Simulation summary

Calculations on cubic Mn$_{6}$IrCoN$_{2}$ (#225) with SevenNet-l3i5 (machine-learned potential) yield a volume per atom of 11.2 Å3/atom.
With PBE+D3(BJ), we obtain for Sn4S6SeTe (P3m1) a volume per atom of 23.0 Å3/atom.
With PET-MAD-S 1.6 (machine-learned potential), we obtain for tetragonal ordered Sn$_{0.5}$Ge$_{0.5}$N (#122) a volume per atom of 14.4 Å3/atom.
Calculations on rock-salt AlAs (Fm-3m) with LDA yield an electronic DOS in a window of about ±0.2 eV centered on the Fermi energy of 0.406 states/eV per atom and an average Fermi velocity of 7.494 10⁵ m/s.
With PBE, we obtain for monoclinic ScInSi$_{2}$O$_{7}$ (#5) ([010] axis strained uniaxially by +2%) a lattice parameter a of 6.624 Å, a length of lattice vector b of 8.846 Å, a cell length c of 4.714 Å, a density of 4.050 g/cm^3, an average nearest-neighbor distance of 1.733 Å and a minimum first-shell coordination distance d$_{min}$ of Si of 1.625 Å.
When PbSn4S5 (montesite) is measured, the density is 5.66 g/cm³ (natural, massive; species status uncertain). Calculations on tetragonal PbSn$_{4}$S$_{5}$ (#139) with PBEsol yield a density of 5.835 g/cm^3, an average nearest-neighbor distance of 2.839 Å, a lattice parameter a of 4.077 Å, a cell length c of 28.84 Å and an average S-site bond length (6 nearest neighbors) of 2.884 Å.
With rSCAN, we obtain for hexagonal ScAgSn (#189) an electronic DOS in a window of about ±0.2 eV centered on the Fermi energy of 0.192 states/eV per atom.
With LDA, we obtain for Sn3CdO4 (P4mm) a theoretical energy band gap of 0.65 eV.